Compound & Method & Remark & log10(k_des/s⁻¹) at 200 °C & log10(k_des/s⁻¹) at 300 °C & log10(k_des/s⁻¹) at 400 °C \\
\hline
AlCl2F adsorbed on CoAl(110) exposing both Al and Co atoms & detailed balance with unit sticking on r2SCAN+rVV10//rev-vdW-DF2 & the same calculation in rev-vdW-DF2 missed its lab check on binding energies; some starts fell apart, so it may be short-lived; the slab's lower magnetic state isn't used & -6.4 & -2.4 & 0.5 \\